When O-site N in amorphous Ga-Zn mixed oxide ([Ga]:[Zn] = 1:2) (E$_{F}$ − E$_{CBM}$ = 0, vs. ½N$_{2}$ and ½O$_{2}$) is calculated with HSE06 (relaxed in HSE06) (remark: a learned potential made the glass; not checked against measurements, and a related check on crystals missed), the standard deviation of the defect formation energy across sites (q = +1) is 0.48 eV, the standard deviation of the defect formation energy across sites (q = 0) is 0.20 eV and the standard deviation of the defect formation energy across sites (q = -1) is 0.33 eV.
We ran RPBE + harmonic transition-state theory on rescaled rev-vdW-DF2 geometries and vibrations on N diffusion in Ir toward the stepped (211) surface (N adlayer at 5.5 at./nm² (4 at./cell), only the most weakly held atom starting below the surface, from its energetically preferred site within a depth of 2.15 Å to its preferred surface site) (remark: not checked against measurements) and found that its lg(k/s⁻¹) at 200 °C is 9.6, its lg(k/s⁻¹) at 300 °C is 10.2 and its lg(k/s⁻¹) at 400 °C is 10.7.
We ran harmonic transition-state theory on optB88-vdW//rev-vdW-DF2 on the splitting of surface-bound HI into hydrogen and iodine adatoms on the (111) face of rhodium already carrying 9.9 CO per square nanometer (surface cell area 1.01 nm²) (remark: the same calculation in rev-vdW-DF2 missed its lab check on clean surfaces' barriers; the layer rearranges into a higher form than its reference, and a lower one may exist) and found that its decadic logarithm of the forward rate coefficient in s⁻¹ at 200 °C is 8.2, its decadic logarithm of the forward rate coefficient in s⁻¹ at 300 °C is 9.0 and its decadic logarithm of the forward rate coefficient in s⁻¹ at 400 °C is 9.5.
We ran rev-vdW-DF2 with HSE06 band edges on a Fe$_\text{i}$ center in zinc-blende GaSb (F-43m) (chemical potentials referenced to the elemental phases) (remark: an unsure finite-size correction; a lower state may be missing; not checked against measurements) and found that its midgap formation energy is 2.39 eV and its stable charge state q at midgap E$_{F}$ is 1 e.
When non-polar orthorhombic (Pbcn) HfO2 with Sr on 6.25% of the cation sites and compensating vacancies on 3.12% of the O sites, with the dopants filling adjacent cation planes in turn, normal to the polar phase's c axis (Hf$_{30}$Sr$_{2}$O$_{62}$ cell at its equilibrium lattice parameters) is calculated with DFT-r2SCAN (remark: not checked against measurements), the shortest pseudocubic lattice parameter is 4.935 angstrom, the middle pseudocubic lattice parameter is 5.247 angstrom and the long-axis lattice parameter of the pseudocubic cell is 5.714 angstrom.
We ran rev-vdW-DF2 on Ru(CH2CHCHCH2)(PhEt) adsorbed on Ru(0001) precovered with 5.0 O per nm² (1.59 nm² cell, PhEt: ethylbenzene) (remark: a pose with a barely broken bond is lower; an adsorbed state may be short-lived) and found that its nearest-neighbour distance from adsorbate Ru to surface Ru is 2.46 angstrom, its shortest adsorbate-to-substrate C–Ru bond distance is 2.17 angstrom, its shortest adsorbate-to-substrate H–Ru bond distance is 2.00 angstrom, its longest Ru-C bond length in the adsorbate is 2.30 angstrom and its maximum C–C bond distance in the adsorbate is 1.52 angstrom.
When an As$_\text{i}$ center in zinc-blende BP (F-43m) (defect charge +1, concentration 1e20 cm⁻³, carrier-phonon scattering not included) is calculated with r2SCAN + T-matrix and Boltzmann transport (remark: this method missed its lab check on dopants that give free carriers), the average rate of phonon scattering by defects at 1.5 THz is 0.87 ns⁻¹, the average rate of phonon scattering by defects at 2 THz is 5.2 ns⁻¹, the average rate of phonon scattering by defects at 3 THz is 290 ns⁻¹, the average rate of phonon scattering by defects at 4 THz is 300 ns⁻¹, the average rate of phonon scattering by defects at 6 THz is 170 ns⁻¹ and the average rate of phonon scattering by defects at 8 THz is 140 ns⁻¹.
When the etch step H(g) → H (on the site's neighbour Si), with the surface's Si-Si parted (the first reaction of H• near the Ge-Si back bond of (*Ge)(*Si)(*SiF)GeF) on Si$_{0.5}$Ge$_{0.5}$(100)(2×1) with two F per dimer (one on each atom) (near the site: one Si that starts bonded to Si at 2.34, Si at 2.37, Si at 2.37 and Ge at 2.40 Å, 1.22 nm² cell) is calculated with r2SCAN+rVV10 (remark: its k-points omit Γ, so the gap may be too wide; one random arrangement of the alloy), the highest occupied level of the slab relative to the vacuum level before reaction is -7.05 eV and the energy of the lowest unoccupied state of the initial slab, referenced to vacuum is -5.64 eV.
When gaseous [AlH3]2 (name: aluminium trihydride dimer) is calculated with binary-encounter-Bethe (BEB) theory on G0W0 levels//ωB97X-D3(BJ) (remark: not checked against measurements), the total electron-impact ionization cross section at 12 eV is 0.0848 Å², the total electron-impact ionization cross section at 15 eV is 1.58 Å², the total electron-impact ionization cross section at 20 eV is 4.18 Å², the total electron-impact ionization cross section at 30 eV is 7.19 Å², the total electron-impact ionization cross section at 50 eV is 8.76 Å² and the total electron-impact ionization cross section at 70 eV is 8.63 Å².
When the F$_\text{O}$–Zr$_\text{Y}$ center in bixbyite Y$_{2}$O$_{3}$ (charge +1, spin 1/2, on the Y site with 6 O at a mean 2.28 Å, about C1 symmetry, nucleus: Zr with 5 O at 2.06 to 2.25 Å, part of the defect and with the most spin) is calculated with PBEsol on HSE06 geometries (remark: hardly checked against measurements for such a metal; the orbital term is left out, and may be large; the isotropic part lacks core polarization), the Zr-91 spin-dipolar hyperfine constant A$_{dip}$ (A∥ = A$_{iso}$ + 2A_dip) is -9.17 MHz.
When an O atom (bonded to 3 Ga; 2.81 Å from the defect) at an O vacancy holding two H (charge +2; as one H on metal and a hydroxyl; the missing O was bonded to 3 Ga; nearest metals Ga at 1.9 Å, Ga at 2.3 Å, Ga at 2.5 Å, Ga at 2.7 Å and Ga at 2.9 Å) in amorphous Ga$_{2}$O$_{3}$ (a-Ga$_{2}$O$_{3}$) is calculated with DFT-r2SCAN (remark: not checked against measurements; a learned potential made the glass; without the cell's charged background, about 0.2 eV higher per unit of positive charge; with the core hole its sign may differ), the initial-state ΔBE(O 1s) vs. the O mean in the defect-free film is 0.32 eV and the defect-induced initial-state shift in the O 1s binding energy of the same atom is 0.02 eV.
We ran rev-vdW-DF2 on solid Mo(C6H8N)3 (C6H8N has SMILES Cc1ccc(C)[n-]1) (molecular solid, space group: P21/c, formula units per primitive cell: 8) (remark: this method missed its lab check on differences between like compounds; this functional's sublimation energies depend on the pseudopotentials) and found that its static sublimation energy without vibrational contributions is 126.6 kJ mol⁻¹, its molar enthalpy of sublimation at T = 298 K, taken as the electronic sublimation energy minus 2RT is 121.6 kJ mol⁻¹, its static sublimation energy without molecular relaxation is 132.6 kJ mol⁻¹ and its ΔE$_{relax}$ (isolated molecule, crystal geometry → optimized geometry) is -6.0 kJ mol⁻¹.
We ran DFT (LDA) on a 4-layer stack of GaSe in AbbA CaaC BccB CbbC stacking (sites lettered from the bottom, anions in capitals) (remark: not checked against measurements) and found that its distance between neighboring atomic planes at the interface of layers 1 and 2 from the bottom is 3.097 angstrom, its distance between neighboring atomic planes at the interface of layers 2 and 3 from the bottom is 3.096 angstrom and its distance between neighboring atomic planes at the interface of layers 3 and 4 from the bottom is 3.145 angstrom.
We ran DFT-HSE06 on F on C's site next to vanadium (V, which isn't a vacancy) on Si's site in 4H-SiC (P63mc) (4H polytype, charge +3, spin 1/2, on the quasi-cubic site of C and the quasi-cubic site of Si, about C1 symmetry, nucleus: V with 4 C at 1.89 to 2.18 Å and 3 Si at 2.56 to 2.62 Å, part of the defect and with the most spin) and found that its local spin population from Voronoi analysis is 0.977 electrons, its atomic s spin population ρ$_{s}$ (PAW sphere) is 0.007 electrons and its d-projected spin magnetization within the atom's PAW sphere is 0.951 electrons.
We ran harmonic transition-state theory on rev-vdW-DF2 on the elementary step *Al(N(CH$_{3}$)$_{2}$)(acac) → *Al(N(CH$_{3}$)$_{2}$) + *acac on the Al/Ru termination of RuAl(110) (acac: acetylacetonate) (remark: this method missed its lab check on barriers; DFT didn't follow the whole path) and found that its decadic logarithm of the forward rate coefficient in s⁻¹ at 200 °C is 2.3, its decadic logarithm of the forward rate coefficient in s⁻¹ at 300 °C is 4.1, its decadic logarithm of the forward rate coefficient in s⁻¹ at 400 °C is 5.4 and its log10 of the reverse rate coefficient in s⁻¹ per surface site at 300 °C, for unit coverages of the reacting species is 9.7.
When the gas-phase dissociative ionization e⁻ + LaH(OiPr)2 → La(OiPr)2⁺ + H + 2 e⁻ is calculated with r2SCAN-D4//ωB97X-D3(BJ) (remark: not checked against measurements), the thermochemical threshold E$_{th}$(0 K) is 7.36 eV.
We ran RPBE//rev-vdW-DF2 on bond scission in SiCl$_{2}$SiCl$_{3}$* to give SiCl$_{3}$* and SiCl$_{2}$* on NiSi(010) with a mixed Ni–Si termination (axis convention b < a < c) (remark: not checked against measurements) and found that its reaction energy with each species adsorbed separately is -1.04 eV.
We ran r2SCAN with HSE06 band edges on an Ir$_\text{Zn}$ center in ordered inverse spinel Zn$_{2}$SnO$_{4}$ (P4$_{1}$22) (site 4a, first coordination shell 6 × O, average site–O distance 2.13 Å) (remark: a further charge may be stable) and found that its highest stable charge state is 3 e and its lowest charge state that is stable is 0.00 e.
When Zn dopant on the Al sublattice at the (10-10)-plane 180° domain wall in wurtzite AlN (inversion domain boundary of zigzag IDB* type, charge state -1, wall area per defect 185 Å²) is calculated with PBEsol on r2SCAN+rVV10 geometries (remark: not checked against measurements; uncorrected for its images' field, which can attract the wall), the defect–domain-wall binding energy (positive = attractive) is 0.053 eV and the energy difference between the two domains (absolute value) is 0.000 eV.
We ran LAK ΔSCF on r2SCAN geometries on an O atom (neighbours Ga at 1.94 Å (which has 3 O), Zn at 1.95 Å (4 O), In at 2.04 Å (5 O); 2.61 Å from the defect) at an O vacancy with one H 2.1 Å away (charge -1; as H on metal; the missing O was bonded to 2 Ga and 1 Zn; the metals nearest to the vacant site are Ga at 1.4 Å, Ga at 1.4 Å, Zn at 1.9 Å, Ga at 3.8 Å and In at 3.8 Å) in low-density amorphous InGaZnO$_{4}$ (5.24 g/cm³) (remark: not checked against measurements; a learned potential made the glass; metals trap two of the electrons, and in HSE06 such forms are almost never as stable as charge +1; without the cell's charged background, about 0.2 eV higher per unit of positive charge) and found that its O 1s BE shift vs. mean O BE of the defect-free film is -0.48 eV.
We ran r2SCAN with a full core hole on an O atom (neighbours Zn at 1.85 Å (which has 3 O), Zn at 2.03 Å (4 O), Zn at 2.07 Å (4 O), In at 2.18 Å (5 O)) in amorphous In-Ga-Zn oxide (In:Ga:Zn = 1:3:6) (defect-free, quenched sample 8, 1 eV broadening, energy scale calibrated to ZnO's measured peak) (remark: such values missed their lab check; a learned potential made the glass) and found that its O K-edge onset energy (σ = 0.25 Mb) is 531.83 eV, its intensity-weighted mean energy of the O K-edge absorption (528–548 eV) is 538.63 eV, its E$_{peak}$ (O K-edge XAS, peak 1 of 4) is 533.6 eV, its photon energy of O K-edge absorption peak 2 of 4 is 537.0 eV, its E$_{peak}$ (O K-edge absorption, peak 3 of 4) is 539.0 eV and its location of the 4th of 4 maxima in the O K-edge absorption cross-section is 545.5 eV.
We ran r2SCAN+rVV10//rev-vdW-DF2 on the reaction SiCl* + H* → HCl* + Si* on Ni-terminated δ-Ni2Si(100) (axes b < a < c) precovered with 15.3 Si per nm² (surface cell area 1.05 nm²) (remark: the same calculation in rev-vdW-DF2 missed its lab check on clean surfaces' barriers; the barrier may be too high, as the path starts above the reactants' lowest state) and found that its reverse E$_{a}$ relative to isolated adsorbed products is 0.78 eV.
We ran DFT-r2SCAN on an In atom (bonded to 6 O; to 5 O without the defect; 3.75 Å from the defect) at an O vacancy (charge 0; the missing O was bonded to 4 In; nearest metals In at 2.0 Å, In at 2.1 Å, In at 2.2 Å, In at 2.6 Å and Ga at 3.5 Å) in amorphous InGaZnO_x (In/Ga/Zn molar ratio 3/1/2) (remark: such values missed their lab check, which had only other elements; a learned potential made the glass; includes a lasting rearrangement of the glass) and found that its ¹¹⁵In NQCC (C_Q) is -203 MHz and its quadrupolar asymmetry is 0.48.
When the aqueous-phase conversion of [NbO(OH)3(H2O)2] to [NbOBr(OH)2(H2O)2] with uptake of Br⁻ and H⁺ and release of H2O is calculated with r2SCAN-D4/SMD//B3LYP-D4 with no outer waters and a literature proton hydration energy (remark: not checked against measurements, and ωB97M-V/SMD's mean absolute error on binding constants is 9.3 log units), the log K at 25 °C is 4.4.